- Ni3Si in Pm-3m, As substituting for Ni, 1 in 24: DFT-HSE06 mean density of states in a window of roughly ±0.4 eV centred on E_F 0.363 states/eV per atom
- Ti6ZnAs2 in P31m, Ti_Zn[0], 54-atom cell: DFT-HSE06 mean density of states in a window of roughly ±0.4 eV centred on E_F 0.521 states/eV per atom
- YPd2Al in P63/mmc, Si substituting for Al, 1 in 8: r²SCAN+rVV10 mean density of states in a window of roughly ±0.4 eV centred on E_F 0.509 states/eV per atom
- TiVMo2N4 in P-6m2, S_N (next to 3 Mo and 3 V), 1 in 16: rev-vdW-DF2 mean density of states in a window of roughly ±0.4 eV centred on E_F 0.419 states/eV per atom
- Fe2Al3Si in Fd-3m, Ga_Al, 1 in 12: DFT-r2SCAN mean density of states in a window of roughly ±0.4 eV centred on E_F 0.533 states/eV per atom
- Zr2CuS4 in I41/amd: DFT-r2SCAN mean density of states in a window of roughly ±0.4 eV centred on E_F 0.378 states/eV per atom
- super-Cmcm InSb, P_Sb (6-fold site), 1 in 12: DFT-HSE06 mean density of states in a window of roughly ±0.4 eV centred on E_F 0.292 states/eV per atom
- L12 Ni3Ge in Pm-3m: WC mean density of states in a window of roughly ±0.4 eV centred on E_F 0.680 states/eV per atom
- Sc4AsSb2Bi in P2/m: r²SCAN+SOC mean density of states in a window of roughly ±0.4 eV centred on E_F 0.177 states/eV per atom
- TiRh3 in Pm-3m: r²SCAN+rVV10 mean density of states in a window of roughly ±0.4 eV centred on E_F 0.831 states/eV per atom
- TaNb2WS8 in R3m, Se_S (site 5 of 8), 1 in 24: DFT-r2SCAN mean density of states in a window of roughly ±0.4 eV centred on E_F 0.507 states/eV per atom
- ScCrO4 in Cmcm, Mn_Cr, 1 in 6: r²SCAN+rVV10 mean density of states in a window of roughly ±0.4 eV centred on E_F 0.276 states/eV per atom, spin polarization near the Fermi level 99.91 %, total spin moment per cell 7 μ_B, maximum local spin moment 1.506 μ_B
- Y2ScZn in P4mm, C_i[0], 32-atom cell: N12 mean density of states in a window of roughly ±0.4 eV centred on E_F 1.236 states/eV per atom
- CoSi4 in P3121, Ge substituting for Si (site 2 of 3), 1 in 24: optPBE-vdW mean density of states in a window of roughly ±0.4 eV centred on E_F 0.228 states/eV per atom
- D022 Pd3In: DFT (LDA) mean density of states in a window of roughly ±0.4 eV centred on E_F 0.595 states/eV per atom
- Nb5Pt in P-1: BEEF-vdW mean density of states in a window of roughly ±0.4 eV centred on E_F 0.856 states/eV per atom
- SrRu2GeP in I4mm, Ca_Sr, 20% Ca: r²SCAN+D3(BJ)-ATM mean density of states in a window of roughly ±0.4 eV centred on E_F 0.430 states/eV per atom
- Ti5C3P2 in R-3m: HSE12 mean density of states in a window of roughly ±0.4 eV centred on E_F 0.289 states/eV per atom
- Sn3Ge5 in P-43m, C_Sn, 8.33% C: DFT-PBEsol mean density of states in a window of roughly ±0.4 eV centred on E_F 0.109 states/eV per atom
- W2RuAl5 in P4/mmm: AM05 mean density of states in a window of roughly ±0.4 eV centred on E_F 0.590 states/eV per atom
- Zr5AlSn2 in C2/c: r²SCAN+SOC mean density of states in a window of roughly ±0.4 eV centred on E_F 0.893 states/eV per atom
- MgPd2Zn in I4/mmm, Pd_Zn[0], 32-atom cell: HISS mean density of states in a window of roughly ±0.4 eV centred on E_F 0.188 states/eV per atom
- Y3RhPd2InSn2 in Cm, Pd_i[0], 27-atom cell: r²SCAN+rVV10 mean density of states in a window of roughly ±0.4 eV centred on E_F 0.445 states/eV per atom
- A15 V3Ni, Bi_V, 1 in 24: N12 mean density of states in a window of roughly ±0.4 eV centred on E_F 1.316 states/eV per atom